Computed values

compound & symmetry & system & functional & remark & result \\
\hline
C$_4$H$_{14}$I$_2$CoN$_2$O$_6$ & P2$_1$/c & - & r2SCAN & without LO-TO splitting & top zone-centre optical mode 3623 cm^-1 \\
TaMoS2Se2 & R3m & - & r2SCAN+D3(BJ) & - & mean atomic volume 19.7 Å³ per atom \\
PbSbSe₂I & C2/m & under 3 GPa & PBEsol & - & mean atomic volume 29.2 Å³ per atom \\
ilmenite ZnSnO$_3$ & - & -1% uniaxial strain along [0001] & mBJ & - & electron band mass 0.31 m_e \\